First-principles data

Crystal & Symmetry & System & Theory & Remark & Result \\
\hline
α-cristobalite SiO2(101) with 4.9 single silanols per nm² & - & band of the C-C stretch of CH bonded to two C and Hf (the higher in wavenumber of 2 such; 2 modes per cell) at the reacting site after the step O-Hf(C5H5)(NMe2)2* → O-HfH(C5H5)(NMe2)* + MeN=CH2 (earlier: HfCp(NMe2)3 binds at O-H and loses NMe2 as HNMe2), 1.6 nm² cell & r²SCAN+rVV10 & such values missed their lab check in r2SCAN+rVV10; the product may have lower forms & intensity-weighted average harmonic wavenumber 1394 1/cm; harmonic frequency with H replaced by D 1366 1/cm \\
Si(110) with 100% of its topmost atoms present as Si–H (one H each) & - & band of the Si-H stretch of SiH bonded to three Si (5 modes per cell) at the reacting site before the step Si-H* + MoO2Cl2 → Si-MoO2Cl* + HCl, 1.3 nm² cell & rev-vdW-DF2 & - & intensity-weighted average harmonic wavenumber 2069 1/cm \\
β-Si3N4 & P63/m & Mg on Si's site next to Ti on Si's site, charge -2, C1 symmetry, local vibrational mode: the 2nd highest of 4, mostly of atoms other than the defect's Mg & PBEsol at r²SCAN's lattice & may lie within the host's longitudinal optical band & ω$_{harm}$ 1173 1/cm \\
monoclinic HfO2 & P21/c & Si on Hf's site next to a vacancy of Hf, charge -4, C1 symmetry, local vibrational mode: the 3rd highest of 3, mainly a stretch of O-Si & PBEsol at r²SCAN's lattice & its lab check passed, but had no case like this; may lie within the host's longitudinal optical band & ω$_{harm}$ 841 1/cm \\
OH-terminated α-Al$_{2}$O$_{3}$(0001) with 15.3 bridging OH nm⁻² & - & band of the rock of CH3 bonded to O (2 modes per cell) at the reacting site after the step O-H* + Hf(MeCp)2Me(OMe) → O-Hf(MeCp)2(OMe)* + CH4, 1.4 nm² cell & rev-vdW-DF2 & such values missed their lab check in r2SCAN+rVV10; the product may have lower forms & intensity-weighted average harmonic wavenumber 1154 1/cm \\
4H-silicon carbide & - & carbon-boron pair (C$_{\mathrm{i}}$–B$_{\mathrm{Si}}$), 4H polytype, charge 0, Cs symmetry, local vibrational mode: the 5th highest of 5, mostly of atoms other than the defect's C and B, in a phonon gap & r2SCAN & its lab check passed, but had no case like this & ω$_{harm}$ 687 1/cm; ω$_{harm}$ (¹²C → ¹³C at one C 1.52 Å from defect C) 668 1/cm \\